Computed values

surface-fluorinated monoclinic HfO2(001) bearing 7.6 bridging fluorine atoms per square nanometer, surface O atom (bonded to 2 Hf, and to Ti of the adsorbate; 0.2 Å below the adsorbate-free surface's top heavy atom) beside intact adsorbed TiCl4, adsorbed at an areal density of 0.95/nm²
functional: HSE06 ΔSCF on r²SCAN+rVV10 geometries
remark: its lab check passed, but had no case like this; one of several forms of this termination; the surface is metastable, as it has a lower form
core-level O 1s binding energy (from the vacuum level of the adsorbate-free surface, calibrated to one measured line): 536.71 eV
core-level O 1s binding-energy shift (relative to the substrate's own line): 0.23 eV